1. W2Al (No. 164): SevenNet-0 (machine-learned potential) shear modulus (Hill average) 42.17 GPa, Young's modulus (Hill average) 120.1 GPa, elastic constant C11 346.2 GPa, elastic constant C12 229.2 GPa, elastic constant C13 213.7 GPa, elastic constant C33 349.9 GPa
2. Cs2GeCl5Br (No. 107): PBEsol shear modulus (Hill average) 6.14 GPa, Young's modulus (Hill average) 15.57 GPa, elastic constant C11 20.75 GPa, elastic constant C12 5.45 GPa, elastic constant C13 7.94 GPa
3. ScCu2AlO4 (No. 164): PET-OMat-S (machine-learned potential) shear modulus (Hill average) 48.02 GPa, Young's modulus (Hill average) 129.8 GPa, elastic constant C11 210.2 GPa, elastic constant C12 74.13 GPa, elastic constant C13 95.60 GPa, elastic constant C33 435.1 GPa
4. RbK3I4Br2Cl2 (No. 1): PET-MAD-S 1.6 (machine-learned potential) shear modulus (Hill average) 5.21 GPa, Young's modulus (Hill average) 13.66 GPa, highest zone-centre vibration of the computed cell 183.4 cm⁻¹, Poisson's ratio (Hill average) 0.310, longitudinal speed of sound in a polycrystal 2.423 km/s, transverse speed of sound in a polycrystal 1.272 km/s
5. K2NaLiZn2O4 (Cm): MACE-MPA-0 (machine-learned potential) shear modulus (Hill average) 22.04 GPa, Young's modulus (Hill average) 54.96 GPa, Poisson's ratio (Hill average) 0.247, longitudinal speed of sound in a polycrystal 4.433 km/s, transverse speed of sound in a polycrystal 2.569 km/s, elastic Debye temperature 343.7 K
6. Na2SnGeCl6 (No. 146): PET-MAD-S 1.6 (machine-learned potential) shear modulus (Hill average) 3.89 GPa, Young's modulus (Hill average) 9.87 GPa, elastic constant C11 14.75 GPa, elastic constant C12 7.11 GPa, elastic constant C13 4.12 GPa, elastic constant C33 8.16 GPa
7. PtZn2Al (No. 123): MACE-MPA-0 (machine-learned potential) shear modulus (Hill average) 35.23 GPa, Young's modulus (Hill average) 97.28 GPa, highest zone-centre vibration of the computed cell 253.2 cm⁻¹, Poisson's ratio (Hill average) 0.381, longitudinal speed of sound in a polycrystal 4.253 km/s, transverse speed of sound in a polycrystal 1.867 km/s
8. MgSc3Pd2 (No. 123): PET-MAD-S 1.6 (machine-learned potential) shear modulus (Hill average) 27.85 GPa, Young's modulus (Hill average) 73.24 GPa, elastic constant C11 115.1 GPa, elastic constant C12 54.44 GPa, elastic constant C13 57.14 GPa, elastic constant C33 62.86 GPa
9. Hg3Zn4Te7 (I-4m2): PET-OMAD-S (machine-learned potential) shear modulus (Hill average) 16.69 GPa, Young's modulus (Hill average) 44.59 GPa, elastic constant C11 71.28 GPa, elastic constant C12 24.45 GPa, elastic constant C13 39.44 GPa, elastic constant C33 58.30 GPa
10. Rb4Na2PAs (No. 187): PBEsol shear modulus (Hill average) 9.09 GPa, Young's modulus (Hill average) 22.74 GPa, elastic constant C11 30.76 GPa, elastic constant C12 11.54 GPa, elastic constant C13 9.20 GPa
11. HfNb2Ti3N6 (No. 149): MACE-MPA-0 (machine-learned potential) shear modulus (Hill average) 133.5 GPa, Young's modulus (Hill average) 347.6 GPa, elastic constant C11 473.3 GPa, elastic constant C12 172.9 GPa, elastic constant C13 196.8 GPa, elastic constant C33 570.6 GPa
12. Zn3InAlSeS5 (No. 146): PET-OMat-S (machine-learned potential) shear modulus (Hill average) 19.24 GPa, Young's modulus (Hill average) 50.26 GPa, elastic constant C11 67.22 GPa, elastic constant C12 33.31 GPa, elastic constant C13 22.03 GPa, elastic constant C33 102.4 GPa